DFT results

Formula	Symmetry	System	Method	Remark	Result	experimental value
rock-salt lithium iodide (001) surface	-	14.8 Å thick film	HSE06@PBE	-	computed minimum direct band gap 5.238 eV	bulk LiI (rock salt, Fm-3m): band gap 6.1 eV (mostly low-temperature values)
ZrPtSi	Pnma	(010) surface, 7.8 Å film	GGA-PBE	-	work function Φ 4.39 eV	-
MgZn4S5	R3m	(11-20) surface, 5.8 Å film	HSEsol	-	ionisation energy 6.84 eV	-
Al2ScGaO6	Cm	-	BLYP	doubtful	directionally averaged hole effective mass (harmonic mean) 2.843 mₑ	-
ordered NaLiTe₀.₅Se₀.₅ (112̄0) surface	R3m	4.7 Å thick film	GGA-PBEsol	-	mean nearest-neighbour distance 2.676 angstrom; film thickness (nucleus to nucleus) 3.087 angstrom; shortest interatomic contact 2.518 angstrom	-
Pt-Ni compound PtNi₃	Cmmm	-	revTPSS	-	electronic density of states near the Fermi level (within about 0.4 eV) 1.330 states/eV per atom; spin polarization ratio near the Fermi energy -57.66 %; maximum site-projected spin moment 0.784 μB	-
lead cadmium telluride PbCdTe₂	-	neutral missing Pb atom in a sheet, 36 atoms/cell	r²SCAN	doubtful: the moment doesn't fit the electron count, so bands are partly filled on this k-mesh	total magnetic moment per cell 1 μB; maximum site-projected spin moment 0.122 μB	-
cadmium telluride (CdTe)	-	neutral Cd antisite on the Te site, 32 atoms/cell	PBE+D4	doubtful: the moment doesn't fit the electron count, so bands are partly filled on this k-mesh	total magnetic moment per cell 1.875 μB; maximum site-projected spin moment 0.127 μB	-